We ran DFT-LDA on Sr/Hf co-doped CaTiO₃ perovskite (1 Sr replacing Ca and 1 Hf replacing Ti per 8 f.u.) (one SQS supercell relaxed to zero stress, P1 symmetry, pseudocubic a ≤ b ≤ c) (remark: not checked against measurements; the perovskite cell's tilts and polarity may come from its cation order) and found that its mean bridging-anion bond angle between neighbouring octahedra is 153.4 ° and its largest departure of a unit-cell angle from 90° is 1.1 °.

We ran DD-PBE0 on HSE06 geometries on a Ti-for-Hf substitution in zircon-type hafnium silicate (charge -1, spin 1/2, about D2d symmetry, nucleus: Si with 4 O at 1.61 to 1.63 Å, 2.97 Å from the atom with the most spin, mean of 2 alike) (remark: the isotropic part lacks core polarization) and found that its isotropic part of the ²⁹Si hyperfine tensor is -0.60 MHz and its ²⁹Si anisotropic hyperfine parameter b (with A∥ = a + 2b) is -0.54 MHz.

We ran HSE06 hybrid DFT on a Mn-for-Ga substitution adjacent to a Si-for-Ga substitution in wurtzite gallium nitride in P6₃mc (charge +1, spin 2, about Cs symmetry, nucleus: Ga with 4 N at 1.94 to 1.98 Å, 3.19 Å from the atom with the most spin) (remark: the isotropic part lacks core polarization) and found that its gallium-69 contact hyperfine constant is 12.7 MHz and its ⁶⁹Ga anisotropic hyperfine parameter b (A∥ = a + 2b) is 0.67 MHz.

When the band of the bend of OH bonded to Ge (one mode per cell) at the reacting site before the step Ge-O-H* + HfCl4 → Ge-O-HfCl3* + HCl (earlier: GeCl4 binds at O-H and loses Cl as HCl, then H2O replaces the grafted group's Cl with OH, releasing HCl (three times)) on (101)-oriented alpha-cristobalite SiO₂ with 4.9 Q3 Si-OH surface sites per nm² (1.6 nm² surface cell) is calculated with DFT (PBEsol) (remark: not checked against measurements), the infrared intensity I⊥ (per cell, field perpendicular to the surface plane) is 4.1 km/mol.

We ran rev-vdW-DF2 on the reaction Al(N(CH3)2)* → Al* + N(CH3)2* on Al/Rh-terminated RhAl(110) precovered with 5.9 P per nm² (supercell area of 1.01 nm²) (remark: the barrier may be too high, as the path starts above the reactants' lowest state; the surface itself rearranges) and found that its Al-N bond length in the transition state (breaking bond) is 3.28 Å, its magnitude of the imaginary frequency at the transition state in the rigid-slab approximation is 14 cm^-1, its net QTAIM charge on the adsorbate in the transition state is 1.11 e and its zero-point energy correction to the forward activation energy is -0.04 eV.

We ran ωB97M-V//ωB97X-D3(BJ) on gaseous Co(CO)(NO)(N2) (name: carbonyl(dinitrogen)(nitrosyl)cobalt) (remark: not checked against measurements; unsure, as CCSD(T) disagrees; spin-contaminated) and found that its adiabatic IP is 7.03 eV.

We ran r2SCAN meta-GGA on an O atom (bonded to 1 In and 2 Ga; 2.89 Å from the defect) at an O vacancy (charge +2; the missing O was bonded to 1 In and 2 Ga; nearest metals Ga at 1.9 Å, Ga at 2.1 Å, In at 2.4 Å, In at 3.4 Å and In at 3.6 Å) in amorphous In-Ga oxide (In:Ga = 1:1) (remark: such values missed their lab check; a learned potential made the glass) and found that its NQCC C_Q for ¹⁷O is 5.12 MHz and its asymmetry parameter of the nuclear quadrupole interaction is 0.22.

We ran r2SCAN meta-GGA on an O atom (bonded to 3 Ga; 2.51 Å from the defect) at interstitial H (charge -1; as a hydroxyl; nearest metals Ga at 2.5 Å, Ga at 2.7 Å, Ga at 3.1 Å, Ga at 3.3 Å and Ga at 3.3 Å) in amorphous Ga-Zn oxide (Ga:Zn = 2:1) (remark: such values missed their lab check; a learned potential made the glass; metals trap two of the electrons; includes a lasting rearrangement of the glass) and found that its NQCC C_Q for ¹⁷O is 4.69 MHz and its asymmetry parameter of the nuclear quadrupole interaction is 0.80.

We ran rev-vdW-DF2 with HSE06 band edges on Re on Cd's site in zinc-blende CdS in F-43m (with the pure elements as reservoirs) (remark: not checked against measurements) and found that its E_form (EF at midgap) is 3.20 eV and its ground-state defect charge for EF − EV = Eg/2 is 1 e.

When the reaction Ru(acac)2(CO)2* + O* → Ru(CH3C(O)CHC(CH2)O)(acac)(CO)2* + OH* on Ru(0001) precovered with 5.0 O per nm² (1.59 nm² cell, acac: acetylacetonate) is calculated with harmonic transition-state theory on r2SCAN+rVV10//rev-vdW-DF2 (remark: the same calculation in rev-vdW-DF2 missed its lab check on clean surfaces' barriers; may be too fast, as any rise to the separated fragments isn't counted), the log₁₀(k1/s⁻¹), forward step, per site with θ = 1 for each adsorbed reactant, T = 200 °C is 2.4, the log₁₀(k1/s⁻¹), forward step, per site with θ = 1 for each adsorbed reactant, T = 300 °C is 4.3 and the log₁₀(k1/s⁻¹), forward step, per site with θ = 1 for each adsorbed reactant, T = 400 °C is 5.6.

When the reaction GaCl3(g) → GaCl2* + Cl* (dissociative adsorption) at two atoms of one trimer (bare As and bare As) on (111)B-oriented InAs with a clean 2×2 surface (1.92 nm² supercell) is calculated with transition-state theory on RPBE//r2SCAN+rVV10 (remark: r2SCAN+rVV10 missed its lab check on barriers), the log₁₀ of the rate of crossing the barrier from the gas, per free site, in s⁻¹, at p = 1 Torr and T = 400 °C is -7.6, the log₁₀ of the rate of crossing the barrier from the gas, per free site, in s⁻¹, at p = 1 Torr and T = 550 °C is -5.8 and the log₁₀ of the rate of crossing the barrier from the gas, per free site, in s⁻¹, at p = 1 Torr and T = 700 °C is -4.5.

We ran LAK ΔSCF on r2SCAN geometries on a Ga atom (with a share of the trapped electrons; neighbours O at 1.86, 1.87 and 1.96 Å; nearest metal Zn at 2.46 Å; 1.39 Å from the defect) at an O vacancy (charge 0; the missing O was bonded to 1 Ga and 3 Zn; nearest metals Ga at 1.4 Å, Zn at 1.7 Å, Zn at 1.8 Å, Zn at 2.5 Å and Zn at 3.5 Å) in amorphous phase of In-Ga-Zn-O with 1:3:6 cation stoichiometry (remark: not checked against measurements; a learned potential made the glass) and found that its Ga 2p binding energy relative to the average for gallium in the defect-free film is -0.78 eV.

We ran DD-r2SCAN + one-dimensional multiphonon theory with HSE06 coupling on substitutional Ge adjacent to substitutional Zn in diamond cubic silicon in Fd-3m (spin state with total moment 1 μB for defect charge -1 and 0 μB for defect charge -2) (remark: the carrier changes its orbital on the way; from an extrapolated curve; other routes probably dominate; such values missed their lab check badly, and real capture can be far faster) and found that its direct nonradiative multiphonon hole capture cross section at T = 300 K, initial charge state -2 is 3.4e-19 cm².

When thermal atomic layer deposition of W on W(110) from WOCl₄ and SiH₄, with WOCl₄ dosed first (doses: 10 Pa for 2 s then 100 Pa for 10 s, with 5 s purges) is calculated with a mean-field microkinetic model on RPBE//rev-vdW-DF2 (worse than guessing on published processes) (remark: this model missed its lab check; some by-products' volatility is assumed; self-limited growth), the net growth per cycle (GPC) of W at 400 °C is 0.16 atoms/nm².

When HfO₂ (polar orthorhombic Pca2₁) doped with Y on 6.25% of the cation sublattice and charge-balanced by vacancies on 1.56% of O sites ((111) film with εxx = εyy = +1% in the film plane, one Hf₃₀Y₂O₆₃ SQS supercell, all polar units switched together via the tetragonal phase) is calculated with HSE06 on r2SCAN+rVV10 geometries (remark: the tetragonal structure is distorted), the calculated band gap Eg (at the transition state) is 5.47 eV.

We ran RPBE ΔSCF on r2SCAN+rVV10 geometries on a Si atom (in Cl5Si2; bonded to 3 Cl and Si) of reacted Si2Cl6 (split into Cl5Si2 (on Cu) and Cl (on Cu)) on bare (100)-oriented copper surface (surface concentration Γ = 0.99 nm⁻²) (remark: its lab check passed, but had no case like this; other products may be lower) and found that its EB(Si 2p3/2) (EF = 0, calibrated to one experimental line) is 102.10 eV.

When the reaction of Si(OH)₃-F with aqueous H₃O⁺ that breaks the Si-F bond by acid hydrolysis (6 additional explicit water molecules, 1 M etchant, associative mechanism) is calculated with ωB97M-V/C-PCM//B3LYP-D4 (remark: this method missed its lab check; in ωB97M-V/SMD it lies below a neighboring minimum, so is no barrier from that side; probably too high, as the hydronium must stay beside the bond), the ΔG‡(TS2, H transfer) measured from the separated reactants at 25 °C is 62.5 kJ/mol.

We ran rev-vdW-DF2 on Al(CH3)3 adsorbed on Al-terminated θ-CuAl2(001) precovered with 1.1 iPr-amd per nm² (1.83 nm² cell, iPr-amd: N,N'-diisopropylacetamidinate) (remark: this method missed its lab check on clean surfaces) and found that its E_ads (negative if bound) is -0.99 eV.

When an H atom (neighbours Zn at 1.57 Å (which has 2 O), In at 2.08 Å (4 O); nearest O at 2.75 and 2.81 Å) at an O vacancy with one H 3.8 Å away (charge 0; as H on metal; the missing O was bonded to 1 In and 2 Zn; the metals nearest to the vacant site are Zn at 1.8 Å, In at 1.9 Å, Zn at 2.1 Å, Zn at 2.5 Å and Zn at 3.2 Å) in low-density a-InGaZnO₄ model with ρ = 5.24 g·cm⁻³ is calculated with HSE06 on r2SCAN geometries (remark: a learned potential made the glass; this form is never the stable one in HSE06), the s-like net spin within the atom's PAW radius is 0.001 electrons.

When 4H-SiC (P63mc) with V on 2.78% of the C sites (1.3×10²¹ cm⁻³) (periodic array of neutral dopants, site beside 4 Si (hexagonal), at the undoped r2SCAN lattice, site symmetry m, no spin-orbit coupling) is calculated with r2SCAN meta-GGA (remark: not checked against measurements; another form is close in energy, and other methods may prefer it), the supercell magnetic moment per dopant atom is 1 μB, the site-projected magnetic moment of V is 0.80 μB and the magnetic moment on the atoms neighboring V is -0.02 μB.

We ran r2SCAN+rVV10//rev-vdW-DF2 on cleavage of oxygen from surface-bound CH₃O, with CH₃ and O both staying adsorbed, on NiAl(100) terminated by aluminum (remark: not checked against measurements) and found that its reaction energy at infinite separation of the adsorbed species is -1.27 eV.

We ran r2SCAN+rVV10 on Al at the CSL interface of Ru(0001) with two graphene layers (substituting for Ru 1.2 Å from the interface plane, one solute atom per 0.82 nm², matched at 13:16 surface cells, rotated by 13.9°, graphene strained by -1% and -1%) (remark: not checked against measurements; an idealized interface, with no sites tried inside the graphene) and found that its energy of the segregated solute minus that of the solute on a substitutional site in bulk Ru is -0.78 eV.

We ran PBE0-D3(BJ)//ωB97X-D3(BJ) on the gas-phase dissociative ionization e⁻ + RuH(iPr-amd)(CO)2 → Ru(iPr-amd)(CO)2 + H⁺ + 2 e⁻ (iPr-amd: N,N'-diisopropylacetamidinato) (remark: not checked against measurements) and found that its thermodynamic threshold energy at 0 K is 16.34 eV.

When an In atom (bonded to 5 O; 3.42 Å from the defect) at an O vacancy holding two H (charge +2; as one H on metal and a hydroxyl; the missing O was bonded to 1 In and 2 Ga; nearest metals Ga at 1.9 Å, Ga at 2.2 Å, In at 2.8 Å, In at 3.4 Å and In at 3.5 Å) in amorphous phase of In-Ga-Zn-O with 3:1:1 cation stoichiometry is calculated with r2SCAN meta-GGA (remark: not checked against measurements; a learned potential made the glass; without the cell's charged background, about 0.2 eV higher per unit of positive charge; with the core hole its sign may differ), the In 1s binding energy shift without final-state effects, relative to the In average in the defect-free film is -0.20 eV and the initial-state indium 1s core-electron binding energy minus that of the same atom without the defect is 0.11 eV.

When the reaction Cu(C2H5)* → Cu* + C2H5* on Al/Cu-terminated η2-CuAl(001) (axes b < c < a) is calculated with harmonic transition-state theory on rev-vdW-DF2 (remark: this method missed its lab check on barriers), the log10 of the forward rate constant in s⁻¹ at 200 °C is 6.3, the log10 of the forward rate constant in s⁻¹ at 300 °C is 7.5, the log10 of the forward rate constant in s⁻¹ at 400 °C is 8.3 and the common logarithm of the rate constant of the back reaction in s⁻¹ per site, at 300 °C and unit coverages is 7.7.

We ran HSE06 on r2SCAN geometries on an O atom (bonded to 2 In and 1 Zn at 1.90 to 2.22 Å) in amorphous In-Zn-O with In:Zn = 5:1 (pristine, quenched model 6) (remark: such values missed their lab check; a learned potential made the glass) and found that its NQCC C_Q for ¹⁷O is 4.80 MHz.

We ran LAK on r2SCAN geometries on a Ga atom (bonded to 5 O; 3.77 Å from the defect) at an O vacancy holding one H (charge -1; as H on metal; the missing O was bonded to 3 Ga; nearest metals Ga at 1.7 Å, Ga at 1.9 Å, Ga at 2.1 Å, Ga at 3.1 Å and Ga at 3.3 Å) in Ga₂O₃ in the amorphous state (remark: such values missed their lab check; a learned potential made the glass; metals trap two of the electrons; includes a lasting rearrangement of the glass; the sign means little, as η is near 1) and found that its ⁷¹Ga NMR quadrupolar coupling parameter C_Q is 31.2 MHz.

We ran r2SCAN ΔSCF on r2SCAN+rVV10 geometries on a Cl atom (bonded to Si; one of 2 alike) of intact adsorbed SiHCl3 on bare AlN(10-10) surface (surface concentration Γ = 1.08 nm⁻²) (remark: not checked against measurements; partly dissociated, with a bond stretched by over 18%; at best metastable, as a reacted form is lower) and found that its Cl 2p3/2 BE shift (reference: Cl attached to Si in SiHCl₃ vapor) is -1.79 eV, its initial-state contribution to the chlorine 2p3/2 chemical shift from chlorine bonded to silicon in SiHCl₃ vapour is -0.42 eV and its core-hole screening part of the Cl 2p3/2 CLS relative to Cl bonded to Si in an isolated SiHCl₃ molecule is -1.37 eV.

When HI(ads) → H(ads) + I(ads) on Al/Co-terminated CoAl(110) with a preadsorbed I coverage of 3.3 nm⁻² (supercell area of 0.91 nm²) is calculated with harmonic transition-state theory on optB88-vdW//rev-vdW-DF2 (remark: the same calculation in rev-vdW-DF2 missed its lab check on clean surfaces' barriers; any barrier to entering the layer is left out; the saddle is mainly another motion than the bond's breaking), the common logarithm of the reaction probability per surface collision from the gas phase at 300 °C, layer blocking not included is 0.0.

When a C atom (in C2H6Al; bonded to 3 H and Al; C-Al 1.96 Å) of the adsorbed product of the step O-H* + AlMe3 → O-AlMe2* + CH4 on hydroxylated m-HfO₂(-111) surface with terminal OH, bridging OH and H₂O coverages of 2.3, 2.3 and 2.3 nm⁻² (surface concentration Γ = 0.76 nm⁻²) is calculated with PBEsol ΔSCF on r2SCAN+rVV10 geometries (remark: not checked against measurements; the product may have lower forms), the C 1s core-level shift with respect to C bound to 3 H and Al in gaseous TMA is -1.42 eV.

We ran DD-PBE0 on HSE06 geometries on a Rh-for-In substitution in c-indium oxide (charge +1, spin 1/2, on the In site with 6 O at a mean 2.18 Å, about Ci symmetry, nucleus: Rh with 6 O at 1.99 to 2.05 Å, part of the defect and with the most spin) and found that its net spin within the atom's Voronoi cell is 0.758 electrons.

When the densely packed step exposing a triangular microfacet (step B) on the (111) facet of cubic platinum (Pt) in Fm-3m (Pt atom coordinated by 7 atoms within 3.32 Å, non-reconstructed (331) vicinal with single-height steps separating terraces of width 5.6 Å) is calculated with DFT (PBEsol), the displacement u⊥ from the bulk lattice site (normal to the vicinal plane, positive outwards) is -0.17 Å, the average bond length change relative to bulk is -2.7 % and the centre of the occupied d band (εd − EF) is -2.68 eV.